PBEsol+DMFT gives a Zn_V center (site 1 of 3) in V5S8 in C2/m, monoclinic (1-in-10 replacement) a largest lasting moment of a d shell in the paramagnet of 1.862 μB and a largest instantaneous moment of a d shell of 2.346 μB.
PBEsol+DMFT gives C14 TaCo2 in P63/mmc, hexagonal a largest lasting moment of a d shell in the paramagnet of 0.371 μB and a largest instantaneous moment of a d shell of 1.513 μB.
PBEsol+DMFT gives ZrMnP in Pnma, orthorhombic a largest lasting moment of a d shell in the paramagnet of 1.635 μB and a largest instantaneous moment of a d shell of 2.437 μB.
PBEsol+DMFT predicts that a Cu_Ge center in thortveitite-type Sc2Ge2O7 (25% Cu substitution) has a largest lasting moment of a d shell in the paramagnet of 0.536 μB and a largest instantaneous moment of a d shell of 1.016 μB.
PBEsol+DMFT gives the (001) surface of ZrNi4P2 in P42/mnm (3.5 Å film) a largest lasting moment of a d shell in the paramagnet of 0.123 μB, a largest instantaneous moment of a d shell of 0.996 μB and a mass enhancement of the quasiparticles of 1.483.
PBEsol+DMFT predicts that the Rh6NiAl5(010) surface in Cmmm, orthorhombic (film thickness 6.3 Å) has a largest lasting moment of a d shell in the paramagnet of 0.552 μB, a largest instantaneous moment of a d shell of 1.137 μB and a mass enhancement of the quasiparticles of 1.501.
PBEsol+DMFT gives a Va_Ti^{0} center (site 2 of 3) in ZrTi6VN4 in Amm2, orthorhombic (24-atom host supercell) a largest lasting moment of a d shell in the paramagnet of 0.266 μB and a largest instantaneous moment of a d shell of 1.896 μB.
PBEsol+DMFT predicts that a Zr_Sr center in Sr2NiZn2P3 in P63/mmc, hexagonal (1-in-12 replacement) has a largest lasting moment of a d shell in the paramagnet of 0.169 μB and a largest instantaneous moment of a d shell of 0.962 μB.
PBEsol+DMFT predicts that a Pd_Ni center (site 2 of 2) in CoPt4Ni2Cu in P4mm, tetragonal (25% Pd substitution) has a largest lasting moment of a d shell in the paramagnet of 1.391 μB and a largest instantaneous moment of a d shell of 1.846 μB.
PBEsol+DMFT gives the TiFeSi(010) surface in Pnma, orthorhombic (film thickness 5.8 Å) a largest lasting moment of a d shell in the paramagnet of 0.691 μB, a largest instantaneous moment of a d shell of 1.867 μB and a mass enhancement of the quasiparticles of 1.556.
PBEsol+DMFT predicts that W substituting for Cr in CrFeAs in P-62m (1 in 9) (remark: not the ground state) has a largest lasting moment of a d shell in the paramagnet of 2.470 μB and a largest instantaneous moment of a d shell of 2.994 μB.
PBEsol+DMFT gives a Va_Cr^{0} center in CrHfCN in Cm, monoclinic (32-atom host supercell) a largest lasting moment of a d shell in the paramagnet of 2.594 μB and a largest instantaneous moment of a d shell of 2.953 μB.
PBEsol+DMFT predicts that Ta2W3CrN6 in C2/m, monoclinic has a largest lasting moment of a d shell in the paramagnet of 0.521 μB, a largest instantaneous moment of a d shell of 1.833 μB and a mass enhancement of the quasiparticles of 1.230.
PBEsol+DMFT predicts that a neutral Mn-on-Pt antisite in Nb2Mn3Pt in R-3m (24-atom cell) has a largest lasting moment of a d shell in the paramagnet of 0.896 μB and a largest instantaneous moment of a d shell of 2.209 μB.
PBEsol+DMFT gives a Fe_Ir center in IrPtTe6 in R-3, rhombohedral (1-in-4 replacement) a largest lasting moment of a d shell in the paramagnet of 0.341 μB and a largest instantaneous moment of a d shell of 1.703 μB.
PBEsol+DMFT predicts that a Mn_Pt center in RhPtNiGa in F-43m, cubic (1-in-8 replacement) has a largest lasting moment of a d shell in the paramagnet of 3.682 μB and a largest instantaneous moment of a d shell of 3.818 μB.
PBEsol+DMFT predicts that a Ga_Al center in Co2NiAl in P4/mmm, tetragonal (1-in-8 replacement) has a largest lasting moment of a d shell in the paramagnet of 0.750 μB and a largest instantaneous moment of a d shell of 1.552 μB.
PBEsol+DMFT gives the V3Mn2Co(110) surface in P4/mmm, tetragonal (film thickness 4.0 Å) a largest lasting moment of a d shell in the paramagnet of 0.253 μB, a largest instantaneous moment of a d shell of 2.010 μB and a mass enhancement of the quasiparticles of 1.336.
PBEsol+DMFT gives MoFe4Pt in F-43m a largest lasting moment of a d shell in the paramagnet of 1.385 μB and a largest instantaneous moment of a d shell of 2.195 μB.
PBEsol+DMFT predicts that a neutral O vacancy (site 2 of 3) in BaV2O6 in C2/m (27-atom cell) has a largest lasting moment of a d shell in the paramagnet of 0.891 μB and a largest instantaneous moment of a d shell of 1.635 μB.
PBEsol+DMFT gives CoNiAg14 in Cmmm, orthorhombic a largest lasting moment of a d shell in the paramagnet of 1.838 μB and a largest instantaneous moment of a d shell of 1.934 μB.
PBEsol+DMFT gives Sr substituting for Ba in Ba3MnN3 in P63/m (1 in 12) a largest lasting moment of a d shell in the paramagnet of 1.553 μB and a largest instantaneous moment of a d shell of 2.193 μB.
PBEsol+DMFT predicts that the CoPtCu(110) surface in P4mm, tetragonal (film thickness 3.8 Å) has a largest lasting moment of a d shell in the paramagnet of 1.686 μB, a largest instantaneous moment of a d shell of 1.930 μB and a mass enhancement of the quasiparticles of 4.196.
PBEsol+DMFT gives RhAsS in Pmn21, orthorhombic a largest lasting moment of a d shell in the paramagnet of 0.017 μB and a largest instantaneous moment of a d shell of 1.178 μB.
PBEsol+DMFT predicts that the Pd2Ni3GeSi3(010) surface in Amm2, orthorhombic (film thickness 16.1 Å) has a largest lasting moment of a d shell in the paramagnet of 0.066 μB, a largest instantaneous moment of a d shell of 0.975 μB and a mass enhancement of the quasiparticles of 1.139.
PBEsol+DMFT gives Ir8Al7Co in I4/mmm, tetragonal (short dopant–dopant distance) a largest lasting moment of a d shell in the paramagnet of 1.869 μB and a largest instantaneous moment of a d shell of 1.998 μB.
PBEsol+DMFT gives the Nb2CrRu(110) surface in P4/mmm, tetragonal (film thickness 8.7 Å) a largest lasting moment of a d shell in the paramagnet of 0.927 μB, a largest instantaneous moment of a d shell of 2.233 μB and a mass enhancement of the quasiparticles of 1.377.
PBEsol+DMFT gives a Zn_Ni center in NiCr2S4 in I41/amd, tetragonal (1-in-4 replacement) a largest lasting moment of a d shell in the paramagnet of 2.807 μB and a largest instantaneous moment of a d shell of 3.115 μB.
PBEsol+DMFT predicts that the ThCr2Si2-type TbFe2Ge2(100) surface in I4/mmm, tetragonal (film thickness 4.0 Å) has a largest lasting moment of a d shell in the paramagnet of 1.121 μB, a largest instantaneous moment of a d shell of 2.026 μB and a mass enhancement of the quasiparticles of 2.640.
PBEsol+DMFT predicts that the (110) surface of CrIr in P4/mmm (9.3 Å film) has a largest lasting moment of a d shell in the paramagnet of 2.359 μB and a largest instantaneous moment of a d shell of 3.022 μB.
PBEsol+DMFT gives the (001) surface of Ti2NbPt3 in Imma (5.9 Å film) a largest lasting moment of a d shell in the paramagnet of 0.327 μB, a largest instantaneous moment of a d shell of 1.821 μB and a mass enhancement of the quasiparticles of 1.250.
PBEsol+DMFT predicts that the (10-10) surface of ZrCoGa in P-62m (7.9 Å film) has a largest lasting moment of a d shell in the paramagnet of 0.374 μB, a largest instantaneous moment of a d shell of 1.442 μB and a mass enhancement of the quasiparticles of 1.240.